DFT results

We ran DFT-r2SCAN on the (100) surface of Li$_{3}$PS$_{4}$ (space group No. 121) (13.9 Å thick film) and found that its E$_{vac}$ − E$_{CBM}$ is 3.5 eV.
We ran SevenNet-0 (machine-learned potential) on the (110) surface of zircon-type VLuO$_{4}$ (5.0 Å thick film) and found that its surface energy γ is 0.8 J m⁻².